Computed values

ScGa2N3 [R3m, rhombohedral], without spin polarization
functional: r2SCAN meta-GGA
ρ_calc: 5.42 g/cm³
atomisation energy per atom: 5.09 eV/atom
Fermi-level density of states: 0.062 per eV per atom

Sr3BiO5 [P1, triclinic]
functional: r2SCAN meta-GGA
V/N: 18.0 Å³ per atom

Hf3FeCo2N [P4mm, tetragonal]
functional: r2SCAN meta-GGA
enthalpy of formation: -0.64 eV/atom

trigonal GST
functional: r2SCAN+D4
ρ_calc: 6.17 g/cm³
ΔE vs. competing phases: 30 meV atom⁻¹
Fermi-level density of states: 0.05 per eV per atom
experiment: density = 6.35 g/cm³ (trigonal, single crystal, X-ray density)